Computed values

harmonic transition-state theory on optB88-vdW//rev-vdW-DF2 predicts that the reaction N2H4* → 2 NH2* on Ru(0001) precovered with 1.3 hfac per nm² (1.59 nm² cell, hfac: hexafluoroacetylacetonate) (remark: the same calculation in rev-vdW-DF2 missed its lab check on clean surfaces' barriers; any barrier to entering the layer is left out) has a log10(s_r) at 300 °C, with s_r the reactive sticking coefficient without blocking by the layer of 0.0.